Simulation summary

We ran PBE+D3(BJ) on trigonal Hg2CdTe3 (P3m1) and found that its ΔE_f is -0.19 eV/atom.

When rhombohedral KLi6Sc (R-3m) is calculated with PBEsol, the ΔE_f is 0.20 eV/atom.

We ran PBEsol on trigonal ordered Sc0.5In0.5N (P3m1) and found that its ΔE_f is -0.89 eV/atom.

We ran PBEsol on NbW2MoSi8 (Cmmm) and found that its ΔE_f is -0.52 eV/atom.

We ran PBE on hexagonal La2Sc2Si3 (P-6m2) and found that its ΔE_f is -0.35 eV/atom.

When HfTiSi2O8 (I-4m2) is calculated with MACE-MPA-0 (machine-learned potential), the ΔE_f is -3.13 eV/atom.

When monoclinic ZrGeO4 (P2_1/c) is calculated with MACE-MPA-0+D3(BJ) (machine-learned potential), the ΔE_f is -2.64 eV/atom.

When orthorhombic TiVGe4 (F222) is calculated with PBEsol, the ΔE_f is -0.38 eV/atom.

When trigonal Cs4BiNbCl12 (P-3m1) is calculated with r2SCAN (remark: doubtful: it includes the strain energy of another functional's geometry), the ΔE_f is -1.82 eV/atom.

When orthorhombic Cr5Tl2Sn (F222) is calculated with PBE, the ΔE_f is 0.54 eV/atom.

We ran LDA on orthorhombic NbRu3O8 (Cmmm) (remark: doubtful: it includes the strain energy of another functional's geometry) and found that its ΔE_f is -1.80 eV/atom.

When orthorhombic ordered In1.5Al0.5BN3 (Amm2) is calculated with SevenNet-0 (machine-learned potential) (remark: doubtful: it includes the strain energy of another functional's geometry), the ΔE_f is 0.27 eV/atom.

When orthorhombic AsSbSeTe2 (Imm2) is calculated with PBE+D3 (remark: doubtful: it includes the strain energy of another functional's geometry), the ΔE_f is 0.06 eV/atom.

We ran PBEsol on HfSiC2 (P63mc) and found that its ΔE_f is -0.03 eV/atom.

We ran rVV10 on trigonal Mn2PBr (P3m1) and found that its ΔE_f is -0.18 eV/atom.

We ran LDA on spinel ZnGa2O4 (Fd-3m) and found that its ΔE_f is -2.16 eV/atom.

We ran RPBE on CsPd2O3 (R-3m) (remark: doubtful: it includes the strain energy of another functional's geometry) and found that its ΔE_f is -0.76 eV/atom.

We ran r2SCAN on trigonal Sc4InBN6 (P3m1) and found that its ΔE_f is -1.21 eV/atom.

We ran PET-MAD-S 1.6 (machine-learned potential) on HfZr2Al2N5 (R-3m) and found that its ΔE_f is -1.61 eV/atom.

We ran MACE-MPA-0 (machine-learned potential) on CrZr3N4 (R-3m) and found that its ΔE_f is -1.37 eV/atom.

When K6ZnTe4 (P63mc) is calculated with r2SCAN, the ΔE_f is -1.15 eV/atom.

When tetragonal Bi2Sr2CdCu2O8 (I4/mmm) is calculated with PBE+D3(BJ), the ΔE_f is -1.43 eV/atom.

We ran PBE+U on tetragonal Ag2Cr2MnO7 (P-42_1m) and found that its ΔE_f is -1.35 eV/atom.

When tetragonal BaAgTeF (P4/nmm) is calculated with SevenNet-l3i5 (machine-learned potential), the ΔE_f is -2.01 eV/atom.